Simulation summary

| Formula | Symmetry | Method | Result |
|---|---|---|---|
| Cr$_{14}$MnV | No. 65 | r²SCAN | cell volume per atom 13.0 Å^3/atom |
| Co$_{4}$CrNi | No. 123 | r²SCAN | magnetic moment at the Cr site -0.09 Bohr magnetons; magnetic moment at the Ni site 0.77 Bohr magnetons |
| Zr5Sn3N | P63/mcm | r²SCAN | elastic modulus c$_{11}$ 231 GPa; elastic modulus c$_{12}$ 86.5 GPa; elastic modulus c$_{13}$ 66.2 GPa; elastic modulus c$_{33}$ 240 GPa; elastic modulus c$_{44}$ 71.4 GPa |
| HfLa$_{2}$O$_{5}$ | No. 63 | r2SCAN + SOC | valence-band spin splitting 0.00 meV; spin-splitting parameter α of the valence band 0.00 eV Å; spin-orbit-induced spin splitting in the conduction band 0.00 meV; spin-splitting coefficient α$_{CB}$ 0.00 eV Å |
| Ac$_{4}$AlTe$_{3}$ | No. 221 | r2SCAN+rVV10 | real part of the dielectric constant at a wavelength of 633 nm 0.67; imaginary dielectric function ε$_{2}$(633 nm) 7.8 |
| AgBa$_{4}$Pt$_{3}$ | No. 25 | r²SCAN | 5d-projected local density of states at the Fermi level per eV per barium atom 0.34; 5d-projected local density of states at the Fermi level per eV per platinum atom 0.063; 4d-projected local density of states at the Fermi level per eV per silver atom 0.015 |
| KCo(HCO$_{2}$)$_{3}$ (potassium cobalt formate) | No. 15 | r2SCAN+U | conduction-band effective mass 11.00 m0 |
| F$_{8}$IRb | No. 129 | r²SCAN | electron density-of-states effective mass 1.2 m0; CB effective density of states at 300 K 3.2e+19 cm^-3; energy distance from the lowest conduction band to the next 0.59 eV; m$_{h}$* (DOS) 29 m0; valence band effective density of states N$_{v}$ at 300 K 3.9e+21 cm^-3; energy spacing of the two uppermost valence bands 0.00 eV |